Calculated properties

| crystal | symmetry | case | functional | remark | result |
|---|---|---|---|---|---|
| CdPtAs2 | R3m | keeping the MgPtAs2 lattice | r2SCAN | - | DOS within ~0.2 eV of E<sub>F</sub> 0.509 states/eV per atom; mean Fermi speed 6.166 10⁵ m/s |
| LiMg2 | P63/mmc | +2% uniaxial strain along [0001] | PBEsol | doubtful | DOS within ~0.2 eV of E<sub>F</sub> 0.388 states/eV per atom |
| ZrSnTe<sub>4</sub> | - | atomically thin sheet, biaxially strained in plane by +1.6% | PBE | doubtful | DOS within ~0.2 eV of E<sub>F</sub> 0.363 states/eV per atom |
| GeOSe | P4/nmm | on the lattice of ZrOSe | r2SCAN | - | DOS within ~0.2 eV of E<sub>F</sub> 0.415 states/eV per atom; second-order elastic constant C<sub>11</sub> 106.2 GPa; second-order elastic constant C<sub>12</sub> 98.59 GPa; second-order elastic constant C<sub>13</sub> 134.8 GPa; second-order elastic constant C<sub>33</sub> 89.78 GPa; second-order elastic constant C<sub>44</sub> -41.49 GPa |